Formula, Space group, Case, Functional, Remark, Result
V₃Mo₂Cr₄(101̄0) surface, No. 164, 3.6 Å thin film, DFT-PBEsol, -, density of states within about 0.2 eV of the Fermi level 1.222 states/eV per atom
SrMg₂H₆, No. 162, -, DFT-PBEsol, -, shear modulus (Hill average) 20.86 GPa; Young's modulus (Hill average) 52.99 GPa; elastic constant C11 76.34 GPa; elastic constant C12 26.09 GPa; elastic constant C13 22.96 GPa
Hf₂ZrAl, No. 123, "neutral Al-on-Zr antisite, 32-atom simulation cell, with respect to the elemental phases", r²SCAN+SOC, doubtful: it includes the strain energy of another functional's geometry, formation energy -0.26 eV
FePd₃Ag, No. 12, -, DFT-PBEsol, "doubtful: the cells may differ in a second way, such as a distortion that only some of them made, so their differences needn't come from the stated change", density of states within about 0.4 eV of the Fermi level 0.769 states/eV per atom; spin polarisation near the Fermi level -29.18 %; largest spin moment on one atom 2.961 μB